Computed values

thermal ALD cycle MoCl₅ → purge → SiH₃N(CH₃)₂ → purge for Mo₅Si₃ on the Si-terminated (110) surface of Mo₅Si₃, doses: 10 Pa for 2 s then 100 Pa for 10 s, with 5 s purges by a mean-field microkinetic model on r2SCAN+rVV10//rev-vdW-DF2 (worse than guessing on published processes) (remark: this model missed its lab check; some by-products' volatility is assumed; saturation is unsure, as dense layers rebuild the surface; no growth of Mo5Si3, with solid C favoured; that may be false, as this functional puts deposition too far uphill; the amount may depend on the film's assumed reach) => net Mo growth per cycle at 300 °C 0.00 atoms/nm², net Si growth per cycle at 300 °C 0.00 atoms/nm², net Mo growth per cycle at 400 °C 0.00 atoms/nm², net Si growth per cycle at 400 °C 0.00 atoms/nm²
thermal ALD of MoSi2 on Mo/Si-terminated tetragonal MoSi2(110) from MoOCl4, then SiH4, then H2, doses: 10 Pa for 2 s then 100 Pa for 10 s then 100 Pa for 10 s, with 5 s purges by a mean-field microkinetic model on RPBE//rev-vdW-DF2 (worse than guessing on published processes) (remark: this model missed its lab check; some by-products' volatility is assumed; no growth of MoSi2; that may be false, as this functional puts deposition too far uphill; the amount may depend on the film's assumed reach) => net Mo growth per cycle at 200 °C 0.00 atoms/nm², net Si growth per cycle at 200 °C 0.00 atoms/nm²
thermal ALD of Mo on Mo(110) from MoCp2Cl2, then N2O, doses: 10 Pa for 2 s then 100 Pa for 10 s, with 5 s purges by a mean-field microkinetic model on r2SCAN+rVV10//rev-vdW-DF2 (worse than guessing on published processes) (remark: this model missed its lab check; the precursor already loosens a ligand as it lands; the model has no sink for the precursor's carbon, so any that stays limits growth; saturation is unsure, as dense layers rebuild the surface; no growth of Mo, with solid MoO2 favoured; that may be false, as this functional puts deposition too far uphill) => net Mo growth per cycle at 300 °C 0.00 atoms/nm², net Mo growth per cycle at 400 °C 0.00 atoms/nm²
thermal ALD of Mo₂N on Mo/N-terminated β-Mo₂N(001) from MoBr₄, then NH₃, then H₂, doses: 10 Pa for 2 s then 100 Pa for 10 s then 100 Pa for 10 s, with 5 s purges by a mean-field microkinetic model on r2SCAN+rVV10//rev-vdW-DF2 (worse than guessing on published processes) (remark: this model missed its lab check; the model lacks some of a nitride's states, so a lack of growth may be false; growth from the precursor alone may be false; saturation is unsure, as dense layers rebuild the surface; no growth of Mo2N, with solid MoBr2 favoured; that may be false, as this functional puts deposition too far uphill) => net Mo growth per cycle at 100 °C 0.00 atoms/nm², net N growth per cycle at 100 °C 0.00 atoms/nm²